crystal; space group; theory; volume [Å³/atom]
RuRhCo₄; C2/m; SevenNet-l3i5 (machine-learned potential); 12.8